Relaxed structures from a DFT study of Cr on Si's site at the Lomer edge dislocation in Si (Fd-3m)

They can include metastable forms and reference structures, such as a clean host or a free molecule. Learned potentials proposed many of the starting structures, and made any amorphous part.

The defect in the dipole's cell (CrSi559, charge -2, net moment 4 μB), relaxed in r2SCAN:
560
Lattice="19.118 -19.3038 -1.9265 19.1181 19.3038 1.9234 0 0 15.3992" pbc="T T T"
Si 29.313 -4.604 -0.092
Si 19.205 -17.247 -0.001
Si 21.219 -15.865 -0.001
Si 17.403 -15.829 0.007
Si 15.893 -11.685 -0.001
Si 19.631 -11.737 -0.001
Si 23.471 -11.732 -0.001
Si 12.126 -11.562 -0.001
Si 25.447 -10.367 -0.001
Si 14.049 -10.297 -0.001
Si 17.782 -10.321 -0.001
Si 21.553 -10.343 -0.002
Si 8.274 -6.476 0
Si 12.114 -6.475 -0.001
Si 15.824 -6.311 0
Si 19.528 -6.194 -0.001
Si 23.4 -6.159 -0.002
Si 27.359 -6.036 0.001
Si 31.267 -6.038 0.001
Si 10.194 -5.241 0
Si 6.492 -5.025 0
Si 13.896 -5.024 -0.001
Si 17.574 -4.816 -0.002
Si 21.39 -4.805 -0.004
Si 25.288 -4.732 -0.018
Si 33.339 -4.733 -0.017
Si 9.003 -1.245 0
Si 11.384 -1.245 0
Si 5.417 -0.764 0.001
Si 14.97 -0.762 -0.001
Si 1.551 -0.705 0.001
Si 18.836 -0.705 0
Si 22.703 -0.66 -0.004
Si 35.921 -0.659 -0.005
Si 26.586 -0.53 -0.026
Si 32.036 -0.531 -0.026
Si 18.848 -18.593 1.923
Si 17.589 -14.478 1.929
Si 21.398 -14.494 1.924
Si 19.536 -13.101 1.927
Si 23.396 -13.134 1.924
Si 15.824 -12.998 1.924
Si 10.194 -9.016 1.925
Si 14.049 -9.013 1.925
Si 17.782 -8.986 1.925
Si 21.554 -8.952 1.923
Si 25.446 -8.938 1.929
Si 29.312 -8.918 1.921
Si 8.263 -7.751 1.925
Si 12.125 -7.75 1.924
Si 15.892 -7.625 1.925
Si 19.625 -7.563 1.923
Si 23.469 -7.565 1.921
Si 27.363 -7.487 1.916
Si 10.194 -3.994 1.924
Si 6.584 -3.723 1.925
Si 13.805 -3.722 1.924
Si 17.388 -3.458 1.923
Si 21.214 -3.433 1.921
Si 25.162 -3.34 1.911
Si 33.462 -3.34 1.912
Si 29.312 -3.121 1.853
Si 8.505 -2.479 1.924
Si 11.882 -2.479 1.925
Si 4.988 -2.099 1.925
Si 15.4 -2.097 1.923
Si 19.196 -2.05 1.923
Si 23.054 -2.016 1.918
Si 35.57 -2.017 1.917
Si 27.049 -1.883 1.892
Si 31.574 -1.884 1.892
Si 7.941 1.898 1.925
Si 12.446 1.897 1.925
Si 3.943 2.024 1.926
Si 16.444 2.024 1.925
Si 20.3 2.057 1.924
Si 24.077 2.112 1.933
Si 34.546 2.114 1.931
Si 27.623 2.462 1.908
Si 31 2.461 1.908
Si 10.194 3.115 1.925
Si 6.047 3.346 1.925
Si 14.34 3.346 1.925
Si 18.286 3.439 1.925
Si 22.102 3.475 1.932
Si 25.7 3.711 1.922
Si 32.922 3.712 1.921
Si 29.312 3.979 1.919
Si 8.258 7.489 1.925
Si 12.129 7.488 1.925
Si 16.035 7.571 1.926
Si 19.875 7.566 1.924
Si 23.613 7.619 1.923
Si 27.38 7.741 1.923
Si 10.194 8.933 1.923
Si 14.059 8.936 1.925
Si 17.953 8.96 1.924
Si 21.724 8.982 1.923
Si 25.457 9.005 1.924
Si 29.312 9.007 1.923
Si 23.683 12.991 1.924
Si 16.108 13.143 1.924
Si 19.978 13.109 1.925
Si 18.117 14.499 1.922
Si 21.932 14.487 1.923
Si 19.199 -17.25 3.848
Si 21.214 -15.867 3.847
Si 17.39 -15.841 3.848
Si 15.892 -11.684 3.849
Si 19.635 -11.733 3.849
Si 12.125 -11.564 3.849
Si 14.047 -10.298 3.849
Si 17.781 -10.322 3.849
Si 21.555 -10.34 3.849
Si 8.273 -6.475 3.85
Si 12.115 -6.474 3.849
Si 15.827 -6.31 3.849
Si 19.532 -6.194 3.848
Si 23.4 -6.162 3.846
Si 27.353 -6.029 3.837
Si 31.27 -6.029 3.837
Si 10.194 -5.24 3.849
Si 6.49 -5.025 3.85
Si 13.898 -5.024 3.849
Si 17.579 -4.816 3.848
Si 21.396 -4.804 3.847
Si 25.29 -4.732 3.841
Si 33.335 -4.733 3.841
Si 29.311 -4.552 3.82
Si 9.003 -1.245 3.849
Si 11.385 -1.245 3.85
Si 5.411 -0.765 3.85
Si 14.976 -0.764 3.849
Si 1.54 -0.708 3.85
Si 18.846 -0.707 3.848
Si 22.72 -0.667 3.846
Si 35.903 -0.667 3.845
Si 26.662 -0.552 3.835
Si 31.961 -0.552 3.834
Si 7.546 0.545 3.849
Si 12.841 0.546 3.849
Si 3.604 0.669 3.85
Si 16.784 0.669 3.848
Si 20.657 0.711 3.848
Si 24.528 0.767 3.846
Si 34.096 0.768 3.845
Si 28.119 1.239 3.842
Si 30.504 1.239 3.843
Si 25.609 5.015 3.846
Si 33.015 5.016 3.845
Si 29.312 5.227 3.844
Si 8.232 6.041 3.85
Si 23.681 6.306 3.848
Si 27.393 6.464 3.848
Si 31.231 6.465 3.847
Si 21.724 10.318 3.849
Si 25.457 10.289 3.849
Si 17.953 10.351 3.849
Si 16.038 11.737 3.847
Si 19.881 11.74 3.849
Si 23.615 11.678 3.849
Si 12.143 11.819 3.843
Si 22.119 15.844 3.848
Si 18.292 15.871 3.847
Si 20.311 17.252 3.848
Si 23.469 -11.733 3.851
Si 25.444 -10.367 3.851
Si 10.193 4.577 3.85
Si 6.172 4.744 3.85
Si 14.214 4.744 3.85
Si 18.107 4.81 3.85
Si 21.917 4.825 3.854
Si 12.155 6.04 3.85
Si 16.108 6.169 3.851
Si 19.969 6.202 3.852
Si 14.06 10.366 3.854
Si 18.848 -18.592 5.774
Si 17.588 -14.479 5.768
Si 21.395 -14.498 5.772
Si 19.536 -13.102 5.77
Si 23.393 -13.139 5.772
Si 15.823 -12.999 5.774
Si 10.194 -9.016 5.774
Si 14.05 -9.013 5.774
Si 17.784 -8.985 5.774
Si 21.556 -8.951 5.774
Si 25.452 -8.927 5.773
Si 29.311 -8.917 5.773
Si 8.262 -7.751 5.774
Si 12.125 -7.75 5.774
Si 15.893 -7.624 5.774
Si 19.627 -7.561 5.773
Si 23.471 -7.562 5.774
Si 27.377 -7.467 5.773
Si 10.194 -3.994 5.774
Si 6.583 -3.723 5.774
Si 13.806 -3.722 5.774
Si 17.39 -3.459 5.773
Si 21.216 -3.435 5.773
Si 25.165 -3.342 5.773
Si 33.459 -3.342 5.773
Si 29.312 -3.113 5.773
Si 8.505 -2.479 5.774
Si 11.883 -2.479 5.774
Si 4.986 -2.099 5.775
Si 15.403 -2.098 5.773
Si 19.199 -2.051 5.773
Si 23.057 -2.018 5.773
Si 35.566 -2.018 5.772
Si 27.057 -1.889 5.773
Si 31.566 -1.889 5.773
Si 7.94 1.897 5.774
Si 12.448 1.896 5.774
Si 3.939 2.023 5.775
Si 16.448 2.022 5.774
Si 20.306 2.053 5.773
Si 24.101 2.095 5.774
Si 34.522 2.097 5.772
Si 27.624 2.468 5.772
Si 31 2.468 5.773
Si 10.193 3.114 5.774
Si 6.045 3.345 5.774
Si 14.343 3.345 5.774
Si 18.29 3.437 5.773
Si 22.115 3.462 5.773
Si 25.702 3.716 5.773
Si 32.921 3.717 5.772
Si 29.312 3.985 5.772
Si 8.258 7.49 5.775
Si 12.128 7.489 5.775
Si 16.035 7.571 5.777
Si 19.872 7.57 5.774
Si 23.614 7.619 5.773
Si 27.381 7.739 5.773
Si 10.194 8.937 5.773
Si 14.059 8.936 5.778
Si 17.951 8.962 5.774
Si 21.724 8.982 5.774
Si 25.458 9.004 5.773
Si 29.312 9.006 5.773
Si 23.68 12.992 5.773
Si 16.107 13.141 5.772
Si 19.974 13.109 5.773
Si 18.111 14.5 5.772
Si 21.928 14.487 5.773
Si 19.204 -17.248 7.698
Si 21.218 -15.866 7.697
Si 17.403 -15.829 7.69
Si 15.893 -11.685 7.699
Si 19.631 -11.738 7.697
Si 23.469 -11.734 7.694
Si 12.126 -11.563 7.699
Si 25.444 -10.368 7.694
Si 14.049 -10.298 7.698
Si 17.781 -10.322 7.698
Si 21.552 -10.344 7.697
Si 8.273 -6.475 7.699
Si 12.115 -6.474 7.699
Si 15.826 -6.311 7.699
Si 19.532 -6.194 7.698
Si 23.4 -6.162 7.7
Si 27.353 -6.029 7.708
Si 31.271 -6.028 7.708
Si 10.194 -5.24 7.699
Si 6.49 -5.025 7.699
Si 13.898 -5.024 7.699
Si 17.579 -4.816 7.698
Si 21.396 -4.804 7.7
Si 25.29 -4.732 7.705
Si 33.335 -4.733 7.704
Si 29.311 -4.552 7.726
Si 9.003 -1.245 7.699
Si 11.385 -1.245 7.699
Si 5.411 -0.765 7.699
Si 14.976 -0.764 7.698
Si 1.54 -0.708 7.7
Si 18.847 -0.708 7.699
Si 22.72 -0.667 7.701
Si 35.903 -0.667 7.699
Si 26.663 -0.552 7.711
Si 31.96 -0.552 7.71
Si 7.546 0.545 7.699
Si 12.842 0.545 7.699
Si 3.604 0.669 7.7
Si 16.784 0.669 7.698
Si 20.658 0.711 7.698
Si 24.528 0.767 7.7
Si 34.096 0.769 7.699
Si 28.119 1.239 7.702
Si 30.504 1.24 7.703
Si 10.193 4.576 7.699
Si 6.172 4.744 7.699
Si 14.215 4.743 7.699
Si 18.109 4.807 7.698
Si 21.917 4.824 7.692
Si 25.609 5.015 7.7
Si 33.014 5.015 7.7
Si 29.312 5.226 7.701
Si 8.232 6.041 7.699
Si 12.155 6.039 7.699
Si 16.11 6.166 7.698
Si 19.97 6.201 7.695
Si 23.682 6.305 7.698
Si 27.393 6.464 7.698
Si 31.231 6.465 7.698
Si 21.723 10.319 7.698
Si 25.457 10.29 7.698
Si 14.053 10.377 7.699
Si 17.951 10.352 7.699
Si 16.035 11.741 7.699
Si 19.878 11.742 7.699
Si 23.613 11.678 7.698
Si 12.127 11.837 7.699
Si 22.116 15.844 7.698
Si 18.289 15.869 7.699
Si 20.307 17.252 7.698
Si 18.859 -18.591 9.623
Si 17.586 -14.482 9.622
Si 21.398 -14.494 9.622
Si 19.535 -13.104 9.623
Si 23.396 -13.134 9.621
Si 15.824 -12.999 9.624
Si 10.194 -9.017 9.624
Si 14.049 -9.013 9.623
Si 17.782 -8.986 9.623
Si 21.553 -8.953 9.622
Si 25.445 -8.939 9.617
Si 29.312 -8.919 9.624
Si 8.263 -7.751 9.624
Si 12.125 -7.75 9.623
Si 15.892 -7.625 9.623
Si 19.625 -7.563 9.623
Si 23.468 -7.566 9.624
Si 27.362 -7.487 9.629
Si 10.194 -3.994 9.624
Si 6.584 -3.723 9.624
Si 13.805 -3.722 9.623
Si 17.388 -3.459 9.623
Si 21.214 -3.433 9.625
Si 25.162 -3.34 9.634
Si 33.463 -3.34 9.634
Si 8.505 -2.479 9.623
Si 11.883 -2.479 9.624
Si 4.988 -2.099 9.625
Si 15.401 -2.097 9.623
Si 19.196 -2.051 9.624
Si 23.054 -2.016 9.628
Si 35.57 -2.017 9.627
Si 7.941 1.897 9.623
Si 12.446 1.897 9.623
Si 3.943 2.024 9.623
Si 16.445 2.023 9.622
Si 20.301 2.056 9.623
Si 24.076 2.112 9.614
Si 34.546 2.113 9.613
Si 27.623 2.461 9.637
Si 31 2.461 9.638
Si 10.193 3.114 9.623
Si 6.047 3.345 9.623
Si 14.34 3.345 9.623
Si 18.287 3.438 9.623
Si 22.102 3.475 9.615
Si 25.7 3.711 9.624
Si 32.922 3.712 9.624
Si 29.312 3.978 9.627
Si 8.258 7.49 9.623
Si 12.129 7.489 9.623
Si 16.036 7.57 9.62
Si 19.875 7.565 9.622
Si 23.613 7.618 9.623
Si 27.38 7.74 9.623
Si 10.194 8.936 9.626
Si 14.06 8.935 9.62
Si 17.953 8.959 9.623
Si 21.724 8.981 9.622
Si 25.457 9.005 9.622
Si 29.312 9.006 9.622
Si 23.68 12.992 9.623
Si 16.107 13.141 9.626
Si 19.974 13.109 9.624
Si 18.111 14.5 9.625
Si 21.928 14.487 9.624
Si 29.312 -3.121 9.694
Si 27.049 -1.883 9.654
Si 31.574 -1.884 9.653
Si 19.206 -17.246 11.548
Si 21.22 -15.864 11.547
Si 17.397 -15.836 11.548
Si 15.893 -11.684 11.548
Si 19.632 -11.737 11.548
Si 23.47 -11.732 11.547
Si 12.126 -11.563 11.549
Si 25.446 -10.367 11.547
Si 14.049 -10.298 11.548
Si 17.782 -10.321 11.548
Si 21.553 -10.343 11.548
Si 8.274 -6.476 11.549
Si 12.114 -6.475 11.548
Si 15.824 -6.312 11.548
Si 19.528 -6.194 11.547
Si 23.399 -6.16 11.547
Si 27.358 -6.037 11.544
Si 31.267 -6.039 11.545
Si 10.194 -5.241 11.549
Si 6.492 -5.026 11.549
Si 13.896 -5.024 11.548
Si 17.575 -4.816 11.548
Si 21.39 -4.805 11.55
Si 9.003 -1.246 11.548
Si 11.384 -1.245 11.549
Si 5.417 -0.764 11.549
Si 14.97 -0.763 11.547
Si 1.551 -0.705 11.548
Si 18.836 -0.705 11.547
Si 35.921 -0.659 11.549
Si 7.549 0.546 11.549
Si 12.838 0.547 11.548
Si 3.611 0.67 11.548
Si 16.777 0.671 11.547
Si 20.647 0.713 11.549
Si 24.498 0.791 11.529
Si 34.126 0.791 11.529
Si 10.193 4.577 11.548
Si 6.172 4.744 11.548
Si 14.214 4.743 11.548
Si 18.107 4.809 11.547
Si 21.919 4.821 11.547
Si 25.608 5.014 11.549
Si 33.015 5.014 11.549
Si 29.312 5.23 11.548
Si 8.232 6.041 11.548
Si 12.155 6.04 11.548
Si 16.108 6.169 11.547
Si 19.971 6.199 11.548
Si 23.681 6.305 11.548
Si 27.391 6.464 11.547
Si 31.233 6.466 11.547
Si 17.954 10.349 11.548
Si 21.724 10.318 11.547
Si 25.457 10.289 11.547
Si 14.06 10.366 11.543
Si 19.881 11.74 11.548
Si 23.615 11.678 11.547
Si 22.119 15.844 11.548
Si 20.311 17.252 11.549
Si 25.287 -4.732 11.563
Si 33.339 -4.733 11.563
Si 29.313 -4.605 11.637
Si 22.702 -0.66 11.55
Si 26.586 -0.529 11.571
Si 32.037 -0.531 11.571
Si 28.114 1.21 11.555
Si 30.508 1.209 11.556
Si 16.038 11.737 11.55
Si 12.143 11.818 11.555
Si 18.293 15.871 11.55
Si 18.859 -18.59 13.473
Si 17.586 -14.482 13.474
Si 21.398 -14.495 13.473
Si 19.535 -13.104 13.473
Si 23.396 -13.134 13.473
Si 15.824 -12.998 13.473
Si 10.194 -9.016 13.474
Si 14.05 -9.013 13.473
Si 17.783 -8.984 13.473
Si 21.554 -8.952 13.473
Si 25.451 -8.933 13.472
Si 29.312 -8.92 13.473
Si 8.262 -7.751 13.474
Si 12.125 -7.75 13.473
Si 15.892 -7.624 13.473
Si 19.627 -7.562 13.473
Si 23.471 -7.565 13.472
Si 27.369 -7.481 13.472
Si 10.194 -3.995 13.474
Si 6.59 -3.724 13.474
Si 13.799 -3.723 13.474
Si 17.37 -3.459 13.473
Si 21.172 -3.433 13.473
Si 25.086 -3.311 13.472
Si 33.542 -3.313 13.472
Cr 29.313 -2.913 13.472
Si 8.508 -2.479 13.474
Si 11.879 -2.479 13.474
Si 4.999 -2.098 13.475
Si 15.389 -2.096 13.473
Si 19.17 -2.051 13.473
Si 23.002 -2.025 13.473
Si 35.623 -2.025 13.472
Si 26.938 -1.877 13.471
Si 31.687 -1.882 13.472
Si 7.942 1.898 13.474
Si 12.446 1.897 13.473
Si 3.943 2.024 13.474
Si 16.444 2.024 13.473
Si 20.299 2.058 13.473
Si 24.086 2.104 13.473
Si 34.538 2.106 13.472
Si 27.629 2.464 13.472
Si 30.994 2.462 13.473
Si 10.194 3.115 13.474
Si 6.047 3.345 13.474
Si 14.34 3.345 13.474
Si 18.285 3.44 13.473
Si 22.108 3.466 13.473
Si 25.703 3.709 13.473
Si 32.919 3.709 13.472
Si 29.313 3.985 13.472
Si 8.258 7.488 13.474
Si 12.129 7.488 13.473
Si 16.035 7.57 13.473
Si 19.874 7.566 13.473
Si 23.612 7.619 13.473
Si 27.38 7.74 13.473
Si 10.194 8.933 13.475
Si 14.059 8.936 13.473
Si 17.953 8.96 13.474
Si 21.724 8.982 13.473
Si 25.457 9.005 13.473
Si 29.312 9.006 13.472
Si 23.683 12.991 13.472
Si 16.108 13.143 13.473
Si 19.978 13.109 13.472
Si 18.118 14.499 13.475
Si 21.932 14.487 13.473
Si 7.549 0.547 15.399
Si 12.839 0.547 15.399
Si 3.611 0.671 15.4
Si 16.777 0.671 15.399
Si 20.646 0.713 15.397
Si 24.499 0.791 15.416
Si 34.126 0.791 15.414
Si 28.114 1.211 15.389
Si 30.508 1.209 15.39
Si 10.193 4.577 15.399
Si 6.172 4.744 15.399
Si 14.214 4.744 15.399
Si 18.106 4.81 15.399
Si 21.919 4.821 15.399
Si 25.608 5.014 15.396
Si 33.015 5.015 15.395
Si 29.312 5.23 15.397
Si 8.232 6.041 15.399
Si 12.155 6.04 15.399
Si 16.108 6.169 15.399
Si 19.971 6.199 15.398
Si 23.681 6.305 15.397
Si 27.391 6.465 15.398
Si 31.233 6.466 15.397
Si 21.723 10.319 15.398
Si 25.457 10.29 15.398
Si 14.056 10.369 15.399
Si 17.952 10.351 15.399
Si 16.036 11.738 15.399
Si 19.88 11.741 15.398
Si 23.614 11.678 15.398
Si 12.138 11.821 15.399
Si 22.136 15.843 15.398
Si 18.334 15.871 15.398
Si 20.336 17.253 15.398
